With r²SCAN+rVV10, we obtain for TiCoIrSn (I4̄m2, No. 119) a heat of formation of -0.45 eV atom⁻¹.
Calculations on Nb2O2IBr3 (P1) with r²SCAN+D3(BJ)-ATM yield a heat of formation of -1.84 eV atom⁻¹.
With DFT (LDA), we obtain for rhombohedral perovskite BiAlO₃ a heat of formation of -2.46 eV atom⁻¹.
With BLYP, we obtain for Ti₄AuC₂Sb (P6̄m2, No. 187) (remark: doubtful: it includes the strain energy of another functional's geometry) a heat of formation of -0.68 eV atom⁻¹.
With DFT-r2SCAN, we obtain for NiAsTe (Pmn21) a heat of formation of -0.20 eV atom⁻¹.
With MACE-MPA-0 (machine-learned potential), we obtain for Hf₃NbCN₃ (Amm2, No. 38) a heat of formation of -1.47 eV atom⁻¹.
With r²SCAN+rVV10, we obtain for FeAs₂O (Pmc2₁, No. 26) (remark: doubtful: it includes the strain energy of another functional's geometry) a heat of formation of -0.44 eV atom⁻¹.
With rVV10, we obtain for Ti₂SnPtS₈ (P3m1, No. 156) a heat of formation of -0.94 eV atom⁻¹.